Calculated properties

[rev-vdW-DF2//r²SCAN+rVV10] a-Al2O3 with an OH site density of 7.2 sites/nm², reaction [C5H7O2]* + Mo(PhEt)2 → [C5H7O2]Mo(PhEt)* + PhEt (Mo(PhEt)2 = bis(ethylbenzene)molybdenum) at a full inhibitor layer of acetylacetone (enol) (bound by Hacac + OH* → C5H7O2* + H2O; 3.6 per nm²), less one molecule per cell,, slab cell with a surface area of 1.11 nm² (remark: not checked against measurements; a lower path may exist; crowded by its periodic images; from a constrained structure, not a true saddle; one patch of a glass that a learned potential made; the slab has a lower form): activation barrier (from the adsorbed state) = 3.04 eV
[optB88-vdW//r²SCAN+rVV10] bare TiN(100), reaction Ru(dmbd)(CO)3 → Ru(CO)3* + dmbd* (Ru(dmbd)(CO)3 = tricarbonyl(2,3-dimethylbutadiene)ruthenium) at a full inhibitor layer of acetylacetone (enol) (bound by Hacac → C5H7O2* + ½ H2; 3.4 per nm²), 1.78 nm² cell (remark: not checked against measurements; from a constrained structure, not a true saddle; its electronic state is in doubt): activation barrier (from the adsorbed state) = 6.46 eV
[HSE06-D3(BJ)//r²SCAN+rVV10 with a ωB97M-V cluster correction] α-quartz SiO2(0001) at a coverage of 9.7 F nm⁻², etch step (*O)2SiF2 + CF4(g) → (*O)SiF3 + *OCF3 (CF4 breaking the Si-O back bond), 1.44 nm² slab model (remark: r2SCAN+rVV10 missed its lab check on barriers): activation barrier (from the adsorbed state) = 4.09 eV, transition-state energy (relative to the separated reactants) = 3.95 eV, reverse barrier = 2.31 eV, overall barrier (largest rise from any state to a later one) = 4.09 eV
[rev-vdW-DF2//r²SCAN+rVV10] otherwise unpassivated Ge(001)-(2×1), reaction H* + H* → H2(g) (recombinative desorption) at the two atoms of one dimer (Ge-H and Si-H), lateral cell area of 2.56 nm² (remark: r2SCAN+rVV10 missed its lab check on barriers; a higher saddle may lie on the way; other bonds change too; the surface rearranged as it relaxed): activation barrier = 1.76 eV, reverse barrier (from the adsorbed products) = 0.63 eV
[rev-vdW-DF2//r²SCAN+rVV10] β-Si3N4(0001) with 6.0 NH2 and 6.0 NH per nm², reaction N-Hf(NH2)2(NMe2)* + NH3 → N-Hf(NH2)3* + HNMe2 (co-reactant's ligand exchange; following N-H* + Hf(NMe2)4 → N-Hf(NMe2)3* + HNMe2 and then N-Hf(NMe2)3* + NH3 → N-Hf(NH2)(NMe2)2* + HNMe2 and then N-Hf(NH2)(NMe2)2* + NH3 → N-Hf(NH2)2(NMe2)* + HNMe2; the grafted Hf is bonded to one N, one NH and one NH2 of the surface), 1.50 nm² cell (remark: r2SCAN+rVV10 missed its lab check on barriers): activation barrier (from the adsorbed state) = 0.83 eV, transition-state energy (relative to the separated reactants) = 0.14 eV, reverse barrier (from the adsorbed products) = 0.53 eV, overall barrier (largest rise from any state to a later one, desorption included) = 0.91 eV
[rev-vdW-DF2//r²SCAN+rVV10] a-MoO3 with 4.1 OH/nm² (Mo native oxide model), reaction O-H* + MoO2Cl2 → O-MoOCl2(OH)*, slab cell with a surface area of 1.46 nm² (remark: r2SCAN+rVV10 missed its lab check on barriers; an approximate top, which may be no true saddle; one patch of a glass that a learned potential made): activation barrier (from the adsorbed state) = 0.53 eV, transition-state energy (relative to the separated reactants) = -0.23 eV
[rev-vdW-DF2//r²SCAN+rVV10] bare W(110), reaction HfCp2Me2 → Hf(C5H5)2Me* + Me* (HfCp2Me2 = bis(cyclopentadienyl)dimethylhafnium), 1.13 nm² cell (remark: r2SCAN+rVV10 missed its lab check on barriers; the adsorbed molecule has a nearly broken bond): activation barrier (from the adsorbed state) = 1.92 eV
[ωB97M-V//r²SCAN+rVV10] AlN(10-10), outermost Al atoms each bonded to one NH2, outermost N atoms each bonded to one H, reaction N-H* + SiH(NMe2)3 → N-SiH(NMe2)2* + HNMe2 (first ligand exchange), lateral cell area of 0.93 nm² (remark: r2SCAN+rVV10 missed its lab check on barriers; other bonds change too): activation barrier (from the adsorbed state) = 1.52 eV, transition-state energy (relative to the separated reactants) = 0.74 eV, reverse barrier (from the adsorbed products) = 1.57 eV, overall barrier (largest rise from any state to a later one, desorption included) = 1.52 eV